Task: estimate the r2SCAN+rVV10 result for PH₃ on the silanol-free α-quartz SiO₂(0001) surface terminated by Si–O–Si bridges (associative (non-dissociative) adsorption at 0.70 nm⁻²) (remark: not checked against measurements).
Answer: E_ads (negative for stable adsorption) -0.16 eV

Q: What does rev-vdW-DF2 give for an ordered monolayer of the alkyne C10H18 (R-C≡CH → RCC* + ½ H2, R = octyl) on pristine Cu(111) (grafting density 5.21 molecules/nm², 2 per simulation cell) (remark: not checked against measurements)?
A: The ΔE_rxn per molecule (vs uncoated surface + gas, negative if favourable) is -1.26 eV, the energy change per unit area on reaction of the gas with the uncoated surface (negative if energy is released) is -6.6 eV/nm² and the bare-substrate work function is 5.07 eV.

Task: estimate the detailed balance with unit sticking on optB88-vdW//rev-vdW-DF2 result for CH3F adsorbed on Si-terminated Mo3Si(110) (remark: the same calculation in rev-vdW-DF2 missed its lab check on binding energies).
Answer: log10 of the desorption rate constant in s⁻¹ at 200 °C 11.7, log10 of the desorption rate constant in s⁻¹ at 300 °C 12.1 and log10 of the desorption rate constant in s⁻¹ at 400 °C 12.4

Task: estimate the RPBE//rev-vdW-DF2 result for CH₃C(CH₂)N surface species on a TaSi₂(101̄2) slab with silicon termination (remark: the same calculation in rev-vdW-DF2 missed its lab check; the surface itself rearranges).
Answer: formation energy relative to CH₄(g), NH₃(g) and H₂(g) 3.33 eV